DFT results

formula & symmetry & system & theory & remark & result \\
\hline
RhHfGe & No. 157 & gallium atom occupying a germanium lattice site (next to 3 Hf and 6 Rh), 1 in 9 & AM05 & doubtful: it includes the strain energy of another functional's geometry & substitution energy 0.1 eV \\
Ni$_2$HfSi$_2$ & No. 139 & sodium atom occupying a hafnium lattice site, 1 in 5 & vdW-DF2 & - & density of states within about 0.4 eV of the Fermi level 0.595 states/eV per atom \\